Calculated properties

When Co4 Ga1 Mn3 [I4/mmm] is calculated with r²SCAN, the interband ε2 (3 eV) is 27 and the interband ε2 (5 eV) is 6.7.
We ran r²SCAN on Zr3Ni3Sb4 [I-43d] and found that its field gradient Vzz (Zr) is 4.54 ×10²¹ V/m², its field gradient's asymmetry (Zr) is 0.00, its quadrupole coupling size (Zr) is 19.3 MHz, its highest NQR line (Zr) is 5.79 MHz, its field gradient Vzz (Ni) is 1.77 ×10²¹ V/m² and its field gradient's asymmetry (Ni) is 0.00.